## La₂Al₃Th₂Si₃O₅ (0001) surface (space group R3̄m, no. 166)
DFT-r2SCAN results
surface energy: 0.99 J/m2